Computed values

With HSE06 hybrid DFT, we obtain for CaIrGaSn (010) [Cmc2₁, No. 36] (10.5 Å thick film) (remark: doubtful: it includes the strain energy of another functional's geometry) a surface energy γ of 0.81 J/m2.

With PBEsol+DMFT, we obtain for ZnMn₂Te₄ [I4₁/amd, No. 141] a max. long-lived d moment (PM state) of 3.892 μ_B and a largest instantaneous d-shell moment m_inst of 4.003 μ_B.

Calculations on Ti substituting for Mn in Li₂MnBr₅ [Cm, No. 8] (1 out of 4) with r2SCAN meta-GGA (remark: doubtful: the moment doesn't fit the electron count, so bands are partly filled on this k-mesh) yield a net spin magnetisation per cell of 4.333 μ_B and a largest local spin magnetic moment μ_spin of 4.135 μ_B.

With EAM (force field), we obtain for Pt₃Ag₅ [P4/mmm, No. 123] a volume per atom of 16.1 Å3/atom.

With r2SCAN meta-GGA, we obtain for a neutral Zn monovacancy in ZnInGeN₃ [P2₁, No. 4] (36-atom cell, μi = μi(pure element)) a defect formation enthalpy ΔHf of 4.97 eV.

Calculations on neutral Sr on the Ca site in Na₃Sr₂CaSb₂Bi [Amm2, No. 38] (36-site supercell) with GGA-PBEsol yield a calculated largest spacing between adjacent energy levels near the Fermi level of 0.684 eV and a calculated occupied-unoccupied gap of 0.684 eV.

Calculations on the (110) surface of MnFeGa [I4mm] (9.2 Å film) with GGA-PBEsol (remark: doubtful) yield a mean nearest-neighbor separation of 2.387 angstrom, a slab thickness between the outermost nuclei of 7.962 angstrom and a minimum interatomic distance of 2.327 angstrom.

Calculations on the (100) surface of PtIn5 [I4/mcm] (3.5 Å film) with HISS yield an electron work function of 4.04 eV.

Calculations on PtNiCu₂Al₆ [P3m1, No. 156] with DFT-LDA (remark: doubtful) yield a DOS near EF (about ±0.4 eV) of 0.201 states/eV per atom.

Calculations on Cd substituting for Bi (8-fold site) in MgLa3Bi5 [P63/mcm] (1 in 20) with r2SCAN meta-GGA yield an energy of substitution of 0.35 eV.

Calculations on a neutral Au monovacancy (6-fold site) in Au₇AgGa₂Sb₂ [I4/mmm, No. 139] (24-atom cell, μi = μi(pure element)) with PET-OMAD-S (machine-learned potential) yield a defect formation enthalpy ΔHf of 1.17 eV.

With GGA-PBEsol, we obtain for neutral Cu on the Cr site in CuInCrS₄ [Imma, No. 74] (28-atom cell, μi = μi(pure element)) a defect formation enthalpy ΔHf of 2.05 eV.

With HSE06 hybrid DFT, we obtain for a neutral Pt-on-Se antisite (next to 1 Pt and 2 Ti) in TiPtS2Se2 [Pm] (24-atom cell) a calculated largest spacing between adjacent energy levels near the Fermi level of 1.110 eV and a calculated occupied-unoccupied gap of 1.110 eV.

Calculations on Ag₂TeI₄ [I4/m, No. 87] with N12-SX yield a calculated VBM–CBM gap of 2.38 eV.

With vdW-DF2, we obtain for Ba substituting for La in LaGe₂TaO₈ [I-4, No. 82] (1 out of 4) (remark: doubtful) a net spin magnetisation per cell of 0.338 μ_B and a largest local spin magnetic moment μ_spin of 0.068 μ_B.

With GGA-PBEsol, we obtain for Cl substituting for P in chalcopyrite CdGeP₂ [I-42d, No. 122] (1 out of 16) an energy of substitution of 0.19 eV.

With GGA-PBEsol, we obtain for a neutral Sn-on-Ag antisite (12-fold site) in Ag5InSn [P4/mmm] (28-atom cell) (remark: doubtful) a DOS near EF (about ±0.4 eV) of 0.329 states/eV per atom.

With r²SCAN+SOC, we obtain for BaLa₂Zn₃ (101) [P4/mmm, No. 123] (14.3 Å thick film) an electron work function of 2.73 eV.

Calculations on In₈Ga₄Sb₅P₇ [C2, No. 5] with HISS+SOC yield an orientationally averaged effective hole mass (harmonic average) of 0.134 mₑ.

With HISS, we obtain for Mg₂CdZnSe₄ (100) [I-42m, No. 121] (8.9 Å thick film) a calculated VBM–CBM gap of 1.46 eV.

Calculations on Co₂NiIr₂Al₅ [Cm, No. 8] with PBEsol+SOC yield a net spin moment of 0.10 μB/atom.

Calculations on Hf₂PtNiGe₂ [Cm, No. 8] with GGA-PBEsol yield a volume per atom of 17.7 Å3/atom.

Calculations on a freestanding sheet of Mg₂Ga₂S₅ [P-3m1, No. 164] (1-layer slab) with TASK yield a me* of 0.25 mₑ.

With GGA-PBEsol, we obtain for a neutral Sb-on-Te antisite (4-fold site) in a sheet of Sb2Te5 (35-atom cell) an electron work function of 4.99 eV.

Calculations on a neutral Ga monovacancy (site 1 of 3) in InGa₃AlN₅ [R3m, No. 160] (40-atom cell, μi = μi(pure element)) with MACE-MPA-0 (machine-learned potential) yield a defect formation enthalpy ΔHf of 6.71 eV.

With r2SCAN meta-GGA, we obtain for Cr2TaNbC4 [R-3m] a DOS near EF (about ±0.4 eV) of 0.358 states/eV per atom, a degree of spin polarisation around EF of 27.66 % and a largest local spin magnetic moment μ_spin of 2.298 μ_B.

With OFR2, we obtain for MoB [P2₁/m, No. 11] a DOS near EF (about ±0.4 eV) of 0.439 states/eV per atom.

With GGA-PBEsol, we obtain for a neutral Ne interstitial in Na2TlNbO4 [I-42m] (32-atom cell) an onset energy of strong light absorption (abs. coeff. 10/μm) of 3.618 eV, a reflectivity R(λ = 589 nm) of 14.09 %, an index of refraction n for 589 nm light of 2.202, an absorption index k at 589 nm of 0.000, an index of refraction n for 193 nm light of 2.088 and an absorption index k at 193 nm of 1.071.

With HSE06 hybrid DFT, we obtain for Rb substituting for Ba in Ba2NiSbO6 [I4/mmm] (1 in 6) a DOS near EF (about ±0.4 eV) of 0.121 states/eV per atom.

With MACE-MPA-0 (machine-learned potential), we obtain for a neutral Zn monovacancy in NbPd₆Zn [P4/mmm, No. 123] (32-atom cell, μi = μi(pure element)) a defect formation enthalpy ΔHf of 2.17 eV.

With MACE-MPA-0 (machine-learned potential), we obtain for AgCuAl2Te4 [I-42m] a c44 of 22.15 GPa, a Hill-averaged Poisson ratio of 0.326, a longitudinal acoustic velocity (polycrystalline average) of 3.595 km/s, a transverse acoustic velocity vT in polycrystalline form of 1.826 km/s and a ΘD (elastic) of 196.4 K.

With LAK, we obtain for YLuCl₂Br₄ [C2, No. 5] (remark: doubtful: it includes the strain energy of another functional's geometry) an enthalpy of formation of -2.40 eV/atom.